HSE06 gives BiRb₂SbO₄ (C2, No. 5) ([100] axis strained uniaxially by +3%) a calculated minimum direct energy gap of 2.990 eV.

HSE06 predicts that GaCuSiO₄ (Imma, No. 74) has a calculated band gap of 1.0 eV.

PBEsol predicts that AlInSe₃ (Cc, No. 9) has an electron effective mass m* of 0.15 m₀.

HSEsol predicts that Pb₄CGe₃ (P4̄m2, No. 115) has a V/N of 27 Å³/atom.